Simulation summary

Within transition-state theory on rev-vdW-DF2//r2SCAN+rVV10, the reaction Hf(NMe2)4 → C8H23HfN4* + H* (by C-H scission; Hf(NMe2)4 = tetrakis(dimethylamido)hafnium) on clean (111) facet of Ir (1.02 nm² cell, gas at 10 Pa) (remark: this method missed its lab check on sticking probabilities; crowded by its periodic images) is found to have an Arrhenius activation energy referenced to the adsorbed state at 250 °C of 0.69 eV, a base-10 logarithm of the unimolecular rate constant from the adsorbed state in s⁻¹ at 250 °C of 6.0, a log10 of the back-reaction rate constant in s⁻¹ at 250 °C of 3.6 and a base-10 logarithm of the reactive sticking coefficient, 250 °C of 0.0.

Within transition-state theory on rev-vdW-DF2//r2SCAN+rVV10, the reaction C6H11O* + H2 → C6H12O + H* at a full inhibitor layer of 3-hexyne (bound by hexyne + H* → C6H11*; 2.7 per nm²) on model native oxide of W: a-WO<sub>3</sub>, 4.1 OH nm⁻² (1.46 nm² cell, gas at 10 Pa) (remark: r2SCAN+rVV10 missed its lab check on layers' densities and losses; one patch of a glass that a learned potential made) is found to have an Arrhenius activation energy referenced to the adsorbed state at 250 °C of 2.25 eV, a base-10 logarithm of the unimolecular rate constant from the adsorbed state in s⁻¹ at 250 °C of -10.5, a log10 of the back-reaction rate constant in s⁻¹ at 250 °C of 1.6 and a base-10 logarithm of the reactive sticking coefficient, 250 °C of -24.5.

Within transition-state theory on HSE06-D3(BJ)//r2SCAN+rVV10, the reaction MoF4(μ-O)* + H2 → MoHF3(μ-O)* + HF on Si(100)-(2×1), with one H on each dimer atom, carrying the product of MoOF4 → MoOF4* (with new covalent bonds, with further changes of bonds) (1.18 nm² cell, gas at 10 Pa) (remark: not checked against measurements; a higher saddle may lie on the way; other bonds change too; the precursor's own reaction is doubtful; the saddle may be that of another motion) is found to have an Arrhenius activation energy referenced to the adsorbed state at 250 °C of 0.91 eV, a base-10 logarithm of the unimolecular rate constant from the adsorbed state in s⁻¹ at 250 °C of 5.0, a log10 of the back-reaction rate constant in s⁻¹ at 250 °C of 9.5 and a base-10 logarithm of the reactive sticking coefficient, 250 °C of -9.2.

Within transition-state theory on rev-vdW-DF2//r2SCAN+rVV10, the reaction MoCl5 → MoCl4* + Cl* at a full inhibitor layer of (dimethylamino)trimethylsilane (bound by SiMe3(NMe2) → SiC5H14N* + H*; 2.7 per nm²) on bare CoSi<sub>2</sub>(111) slab with a Si-Co-Si top trilayer (1.10 nm² cell, gas at 10 Pa) (remark: not checked against measurements; from a constrained structure, not a true saddle; includes a rearrangement of the surface; other bonds change too; the adsorbed precursor is ionized, so this holds only at about one per cell; the inhibitors move aside, over an unknown barrier; the top may be a constrained point on the way into the layer; with estimated vibrations) is found to have an Arrhenius activation energy referenced to the adsorbed state at 400 °C of 0.62 eV, a base-10 logarithm of the unimolecular rate constant from the adsorbed state in s⁻¹ at 400 °C of 7.0 and a log10 of the forward turnover frequency in s⁻¹ at 400 °C, neglecting the reverse reaction of 0.8.

The reaction Ru(CO)3(chd·H)* + H2 → RuH(CO)3* + chd·H2 on amorphous TiO2 with 4.1 OH per nm², carrying the product of O-H* + Ru(chd)(CO)3 → O-Ru(CO)3(chd·H)* (1.46 nm² cell, gas at 10 Pa) was studied in transition-state theory on ωB97M-V//r2SCAN+rVV10 (remark: not checked against measurements; one patch of a glass that a learned potential made), where its Arrhenius activation energy referenced to the adsorbed state at 250 °C equals 1.00 eV, its base-10 logarithm of the unimolecular rate constant from the adsorbed state in s⁻¹ at 250 °C equals 2.5, its log10 of the back-reaction rate constant in s⁻¹ at 250 °C equals 5.1, its k<sub>B</sub> T² d ln k<sub>des</sub>/dT for the gaseous product at 250 °C equals 0.86 eV, its log10 of the desorption rate constant of the gaseous product in s⁻¹ at 250 °C equals 8.5 and its base-10 logarithm of the reactive sticking coefficient, 250 °C equals -10.9.

Within transition-state theory on rev-vdW-DF2//r2SCAN+rVV10, the reaction MoCl5 → MoCl4* + Cl* on HfO<sub>2</sub>(-111) (monoclinic, hydroxylated, terminal OH 2.3/nm², bridging OH 2.3/nm²) (1.31 nm² cell, gas at 10 Pa) (remark: this method missed its lab check on sticking probabilities; a higher saddle may lie on the way; an unconfirmed saddle; from a constrained structure, not a true saddle; includes a rearrangement of the surface; other bonds change too; the saddle covers only part of the step; the saddle may be that of another motion) is found to have an Arrhenius activation energy referenced to the adsorbed state at 250 °C of 0.31 eV, a base-10 logarithm of the unimolecular rate constant from the adsorbed state in s⁻¹ at 250 °C of 9.7 and a log10 of the forward turnover frequency in s⁻¹ at 250 °C, neglecting the reverse reaction of 4.1.

Within transition-state theory on optB88-vdW//r2SCAN+rVV10, the reaction C2H2N3* + H2 → triazole + H* at a full inhibitor layer of 1,2,4-triazole (bound by triazole → C2H2N3* + ½ H2; 5.6 per nm²) on clean (100)-oriented TiN surface (1.78 nm² cell, gas at 10 Pa) (remark: r2SCAN+rVV10 missed its lab check on layers' densities and losses; a higher saddle may lie on the way; the top comes before the co-reactant splits) is found to have an Arrhenius activation energy referenced to the adsorbed state at 250 °C of 1.21 eV, a base-10 logarithm of the unimolecular rate constant from the adsorbed state in s⁻¹ at 250 °C of -0.3, a log10 of the back-reaction rate constant in s⁻¹ at 250 °C of 11.4 and a base-10 logarithm of the reactive sticking coefficient, 250 °C of -17.0.

The reaction C8H17S* + H2 → OctSH + H* at a full inhibitor layer of 1-octanethiol (bound by OctSH + OH* → C8H17S* + H2O; 4.5 per nm²) on amorphous Al<sub>2</sub>O<sub>3</sub> surface with an OH density of 7.2 nm⁻² (1.11 nm² cell, gas at 10 Pa) was studied in transition-state theory on optB88-vdW//r2SCAN+rVV10 (remark: r2SCAN+rVV10 missed its lab check on layers' densities and losses; one patch of a glass that a learned potential made; the slab has a lower form), where its Arrhenius activation energy referenced to the adsorbed state at 250 °C equals 1.47 eV, its base-10 logarithm of the unimolecular rate constant from the adsorbed state in s⁻¹ at 250 °C equals -2.7, its log10 of the back-reaction rate constant in s⁻¹ at 250 °C equals 6.0, its k<sub>B</sub> T² d ln k<sub>des</sub>/dT for the gaseous product at 250 °C equals 1.22 eV, its log10 of the desorption rate constant of the gaseous product in s⁻¹ at 250 °C equals 7.6 and its base-10 logarithm of the reactive sticking coefficient, 250 °C equals -16.8.

Within transition-state theory on optB88-vdW//r2SCAN+rVV10, the reaction Hf(NMe2)4 → C8H23HfN4* + H* (by C-H scission, on the surface's metal atoms; Hf(NMe2)4 = tetrakis(dimethylamido)hafnium) at a full inhibitor layer of butanethiol (bound by BuSH → C4H9S* + ½ H2; 5.3 per nm²), less one molecule per cell, on W(110) + (2×1)-O(3-fold hollow) at θ = 1/2 (1.70 nm² cell, gas at 10 Pa) (remark: not checked against measurements; the reference layer relaxed to a lower form; with estimated vibrations) is found to have an Arrhenius activation energy referenced to the adsorbed state at 250 °C of 2.00 eV, a base-10 logarithm of the unimolecular rate constant from the adsorbed state in s⁻¹ at 250 °C of -11.1 and a base-10 logarithm of the reactive sticking coefficient, 250 °C of -23.2.

Within transition-state theory on rev-vdW-DF2//r2SCAN+rVV10, the reaction [C7H15F3NSi]* + MoCl5 → Cl* + [C7H15F3NSi]MoCl4* at a full inhibitor layer of (dimethylamino)dimethyl(3,3,3-trifluoropropyl)silane (bound by SiMe2(C2H4CF3)(NMe2) → SiC7H15NF3* + ½ H2; 2.0 per nm²) on clean (110) facet of Mo (1.54 nm² cell, gas at 10 Pa) (remark: not checked against measurements; from a constrained structure, not a true saddle; the adsorbed precursor is ionized, so this holds only at about one per cell; the top may be a constrained point on the way into the layer; with estimated vibrations) is found to have an Arrhenius activation energy referenced to the adsorbed state at 400 °C of 0.66 eV and a base-10 logarithm of the unimolecular rate constant from the adsorbed state in s⁻¹ at 400 °C of 7.2.

Within transition-state theory on HSE06-D3(BJ)//r2SCAN+rVV10, the reaction Hf(NEtMe)4 → Hf(NEtMe)3* + NEtMe* (opening one of the surface's Si-O bonds; Hf(NEtMe)4 = tetrakis(ethylmethylamido)hafnium) on a-SiO<sub>2</sub> (4.1 Si-CH<sub>3</sub>/nm²) (1.45 nm² cell, gas at 10 Pa) (remark: r2SCAN+rVV10 missed its lab check on sticking probabilities; a lower path may exist; may include the release of crowding strain; one patch of a glass that a learned potential made; the saddle covers only part of the step; the slab may have a lower form) is found to have an Arrhenius activation energy referenced to the adsorbed state at 250 °C of 1.86 eV, a base-10 logarithm of the unimolecular rate constant from the adsorbed state in s⁻¹ at 250 °C of -10.8, a log10 of the back-reaction rate constant in s⁻¹ at 250 °C of -4.9 and a base-10 logarithm of the reactive sticking coefficient, 250 °C of -21.3.

The reaction Si-H* + MoCl5 → Si-Cl* + MoHCl4 on β-Si<sub>3</sub>N<sub>4</sub>(0001) (surface groups per nm²: 6.0 Si-H, 6.0 NH) (1.50 nm² cell, gas at 10 Pa) was studied in transition-state theory on rev-vdW-DF2//r2SCAN+rVV10 (remark: this method missed its lab check on sticking probabilities; includes a rearrangement of the surface; the adsorbed molecule has a nearly broken bond; with estimated vibrations), where its Arrhenius activation energy referenced to the adsorbed state at 250 °C equals 0.71 eV and its base-10 logarithm of the unimolecular rate constant from the adsorbed state in s⁻¹ at 250 °C equals 5.3.

Within transition-state theory on optB88-vdW//r2SCAN+rVV10, the reaction [C4H11O3P]* + Ru(tmm)(CO)3 → [C4H11O3P]Ru(tmm)(CO)2* + CO (Ru(tmm)(CO)3 = tricarbonyl(trimethylenemethane)ruthenium) at a full inhibitor layer of butylphosphonic acid (bound by BuPO3H2 + OH* → PC4H10O3* + H2O; 3.8 per nm²), less one molecule per cell, on disordered RuO2 layer on Ru(0001), with 3.8 OH per nm² (a model of ruthenium's native oxide) (1.57 nm² cell, gas at 10 Pa) (remark: not checked against measurements; an unconfirmed saddle; its electronic state is in doubt; one patch of a glass that a learned potential made; the reference layer relaxed to a lower form; with estimated vibrations) is found to have an Arrhenius activation energy referenced to the adsorbed state at 250 °C of 1.69 eV, a base-10 logarithm of the unimolecular rate constant from the adsorbed state in s⁻¹ at 250 °C of -3.8, a log10 of the back-reaction rate constant in s⁻¹ at 250 °C of 9.5 and a base-10 logarithm of the reactive sticking coefficient, 250 °C of -15.0.

The reaction Mo(C6H6)(C6H6·H)* + H2 → Mo(C6H6·H)(H2)* + C6H6 (with the co-reactant's H-H bond parted) on amorphous Ta<sub>2</sub>O<sub>5</sub> at an OH density of 4.7 per nm² on which Mo(C<sub>6</sub>H<sub>6</sub>)<sub>2</sub> has bound as O-Mo(C<sub>6</sub>H<sub>6</sub>)(C<sub>6</sub>H<sub>6</sub>·H)* by taking H from a surface O-H* (1.27 nm² cell, gas at 10 Pa) was studied in transition-state theory on rev-vdW-DF2//r2SCAN+rVV10 (remark: not checked against measurements; a lower path may exist; from a constrained structure, not a true saddle; one patch of a glass that a learned potential made; the slab has a lower form; with estimated vibrations), where its Arrhenius activation energy referenced to the adsorbed state at 250 °C equals 1.08 eV, its base-10 logarithm of the unimolecular rate constant from the adsorbed state in s⁻¹ at 250 °C equals 1.1 and its base-10 logarithm of the reactive sticking coefficient, 250 °C equals -11.6.

The reaction C8H18O3P* + H2O → OctPO3H2 + OH* at a full inhibitor layer of octylphosphonic acid (bound by OctPO3H2 → PC8H18O3* + ½ H2; 5.7 per nm²) on clean (0001) facet of Ru (1.57 nm² cell, gas at 10 Pa) was studied in transition-state theory on rev-vdW-DF2//r2SCAN+rVV10 (remark: r2SCAN+rVV10 missed its lab check on layers' densities and losses; a higher saddle may lie on the way; includes a rearrangement of the surface; other bonds change too), where its Arrhenius activation energy referenced to the adsorbed state at 250 °C equals 3.19 eV and its base-10 logarithm of the unimolecular rate constant from the adsorbed state in s⁻¹ at 250 °C equals -18.1.

The reaction O-H* + Ru(tmm)(CO)3 → O-Ru(CO)3(tmm·H)* (Ru(tmm)(CO)3 = tricarbonyl(trimethylenemethane)ruthenium) at a full inhibitor layer of pyridine (bound by pyridine → C5H4N* + H*; 2.0 per nm²), less one molecule per cell, on native oxide of molybdenum, modeled as amorphous MoO<sub>3</sub> with 4.1 OH per nm² (1.46 nm² cell, gas at 10 Pa) was studied in transition-state theory on HSE06-D3(BJ)//r2SCAN+rVV10 (remark: not checked against measurements; a structure isn't fully relaxed; from a constrained structure, not a true saddle; one patch of a glass that a learned potential made; with estimated vibrations), where its Arrhenius activation energy referenced to the adsorbed state at 250 °C equals 0.88 eV, its base-10 logarithm of the unimolecular rate constant from the adsorbed state in s⁻¹ at 250 °C equals 4.7, its log10 of the back-reaction rate constant in s⁻¹ at 250 °C equals 7.3 and its log10 of the forward turnover frequency in s⁻¹ at 250 °C, neglecting the reverse reaction equals -2.2.